Simulation summary

crystal	system	theory	remark	work function of the uncoated surface [eV]
bare (100)-oriented copper surface	ordered monolayer of the phosphonic acid C11H25O3P (R-PO(OH)2 → RPO3H* + ½ H2, R = undecyl), 5.26 molecules/nm², 2 per cell	BEEF-vdW on rev-vdW-DF2 geometries	not checked against measurements	4.73
bare (110)-oriented molybdenum surface	ordered monolayer of the alkyne C14H26 (R-C≡CH → RCC* + ½ H2, R = dodecyl), 3.58 molecules/nm², 1 per cell	optB88-vdW on rev-vdW-DF2 geometries	not checked against measurements; noisy by about 0.05 eV	4.85
bare (110)-oriented tungsten surface	ordered monolayer of the thiol C11H24OS (R-SH → RS* + ½ H2, R = 11-hydroxyundecyl), 4.04 molecules/nm², 2 per cell	optB88-vdW on rev-vdW-DF2 geometries	not checked against measurements; noisy by about 0.05 eV	5.07
bare Co(0001)	ordered monolayer of the carboxylic acid C13H26O2 (R-COOH → RCOO* + ½ H2, R = dodecyl), 3.81 molecules per nm², 1 per cell	optB88-vdW on rev-vdW-DF2 geometries	not checked against measurements; noisy by about 0.05 eV	5.23
adsorbate-free TiN(100)	ordered monolayer of the phosphonic acid C8H19O3P (R-PO(OH)2 → RPO3H* + ½ H2, R = octyl), 3.2 molecules/nm², 2 per cell	optB88-vdW on rev-vdW-DF2 geometries	not checked against measurements; noisy by about 0.05 eV	3.19